r²SCAN on HSE06 geometries predicts that a pair made of chlorine on the carbon site and phosphorus on the silicon site in 4H-carborundum (4H polytype, charge +1, spin 1/2, on the hexagonal site of C and the hexagonal site of Si, about Cs symmetry, nucleus: Cl with 3 Si at 2.20 to 2.46 Å, part of the defect, 2.46 Å from the atom with the most spin) (remark: the isotropic part lacks core polarization; in a test radical the isotropic part was over 25% off the all-electron value) has a ³⁵Cl isotropic HFCC of 65.9 MHz and a ³⁵Cl dipolar hyperfine constant T (A∥ = a_iso + 2T) of 2.09 MHz.
r2SCAN gives an O atom (bonded to 4 Zn; 3.37 Å from the defect) at an O vacancy holding two H (charge 0; as two H on metals; the missing O was bonded to 3 In and 1 Zn; nearest metals In at 2.0 Å, In at 2.1 Å, Zn at 2.5 Å, In at 2.6 Å and Zn at 3.2 Å) in a-In–Ga–Zn–O with cation ratio In:Ga:Zn = 2:1:3 (remark: not checked against measurements; a learned potential made the glass; with the core hole its sign may differ) an initial-state chemical shift of the O 1s binding energy from its mean in the defect-free film of -0.13 eV and a ΔEB(O 1s, initial state) with respect to the same site in the defect-free cell of -0.08 eV.
B3LYP-D4/C-PCM predicts that cleavage of Si-O in Si(CF3)(OH)2-OSiH3 by HF in water, Si(CF3)(OH)2-OSiH3 being a cluster model of either a low-k film or a silane monolayer (3 additional explicit water molecules, 1 M etchant, associative mechanism) (remark: this method missed its lab check) has a Gibbs free energy at 25 °C of the upper point relative to the lower point (points taken from the ωB97M-V barrier) of 37.1 kJ/mol.
harmonic transition-state theory on rev-vdW-DF2 predicts that the reaction IrO(CH2CHCHCH2)* → IrO* + CH2CHCHCH2* on Ir(100) (remark: this method missed its lab check on barriers; the surface itself rearranges; only an estimate, as no saddle converged) has a log10 k_fwd (s⁻¹) at 200 °C of 0.8, a log10 k_fwd (s⁻¹) at 300 °C of 2.8, a log10 k_fwd (s⁻¹) at 400 °C of 4.2 and a log₁₀(k_−1/s⁻¹), reverse step, per site with θ = 1 for each reacting adsorbate, T = 300 °C of -6.9.
r²SCAN on HSE06 geometries gives a pair made of magnesium on the boron site and a nitrogen-site vacancy in cubic boron nitride (charge +1, spin 1/2, about C3v symmetry, nucleus: B with 4 N at 1.55 to 1.57 Å, 2.56 Å from the atom with the most spin, mean of 3 alike) (remark: in a test radical the isotropic part was over 25% off the all-electron value) an isotropic ¹¹B hyperfine coupling constant of 2.74 MHz and a ¹¹B anisotropic hyperfine constant b (A∥ = a + 2b) of 0.75 MHz.
r2SCAN predicts that a tellurium-site vacancy in zinc telluride (spin magnetic moments of 0 and 1 μB in charge states +2 and +1, respectively) (remark: one charge is never the lowest (negative U); one vibration describes it poorly; such values missed their lab check) has a Huang–Rhys factor in charge state +2, starting from the geometry of charge state +1 of 93, an effective phonon frequency ħΩ for charge state +2 in the +2/+1 configuration coordinate diagram of 10 meV, a Huang–Rhys factor in charge state +1, starting from the geometry of charge state +2 of 55, an effective phonon frequency ħΩ for charge state +1 in the +2/+1 configuration coordinate diagram of 10 meV and an emission bandwidth at 0 K for hole capture by a center of charge +1 of 0.22 eV.
r2SCAN gives Si_Hf-H complex near the a-HfO2/a-InGaZnO4 interface (2.6 Å into the a-HfO2 from interface 1) (remark: one site in one model; includes a wider rearrangement of the stack; its depth differs with its charge; not checked against measurements) a detachment energy of hydrogen as a free atom when the Fermi level lies at midgap of amorphous InGaZnO4 of 4.60 eV.
r²SCAN + T-matrix and Boltzmann transport predicts that gallium on the beryllium site in bromellite (beryllia) (defects of charge -1, no scattering by free electrons or holes, mean over crystal directions) (remark: this method missed its lab check on dopants that give free carriers; the defect's scattering is probably a little low) has a κph (T = 300 K, n_def = 1 × 10¹⁷ cm⁻³) of 352 W m-1 K-1, a lattice thermal conductivity at 300 K for a defect concentration of 1 × 10¹⁸ cm⁻³ of 341 W m-1 K-1, a κph (T = 300 K, n_def = 1 × 10¹⁹ cm⁻³) of 273 W m-1 K-1, a phononic thermal conductivity at 300 K with 1 × 10²⁰ defects per cubic centimeter of 108 W m-1 K-1 and a κ_lat(300 K) at a defect concentration of 1×10²¹ cm⁻³ of 25.0 W m-1 K-1.
HSE06 ΔSCF on r²SCAN+rVV10 geometries gives a surface Ga atom (bonded to 3 As, and to N of the adsorbate; 0.5 Å below the adsorbate-free surface's top heavy atom) beside intact adsorbed pyridine on clean (110) surface of In0.5Ga0.5As (surface coverage 0.69 nm⁻²) (remark: its lab check passed, but had no case like this; the alloy is an ordered stand-in; its calibration, in a metal, may not carry over) a Ga 2p3/2 binding energy (referenced to the vacuum level of the adsorbate-free surface, calibrated to one measured line) of 1121.87 eV.
ωB97X-D3(BJ) gives the insertion channel of the gas-phase SiHCl + SiH2I2 reaction leading to SiH2ISiHClI an entropy of activation at 298 K with respect to the free reactants (singlet channel, 1 bar standard state) of -167.3 J/(mol K) and a vibrational zero-point component of Δ‡H on the singlet PES referenced to the separated reactants of 5.5 kJ/mol.
HSE06 gives an interface-adjacent O vacancy for o-HfO2(100) on a-SiO2 (z = 5.7 Å into a-SiO2 (z = 0 at interface 1), bonding neighbors: 2 Si) (remark: one site in one model; includes a wider rearrangement of the stack; not converged with the cell's size; this method missed its lab check) a U_eff = E(q+1) + E(q−1) − 2E(q) at q = 0 of 3.76 eV and a U_eff = E(q+1) + E(q−1) − 2E(q) at q = -1 of -0.65 eV.
RPBE//rev-vdW-DF2 predicts that CCHCCCHCHCC on the (100) surface of rhodium (remark: the same calculation in rev-vdW-DF2 missed its lab check) has an energy of formation from CH4(g) and H2(g) of 10.86 eV.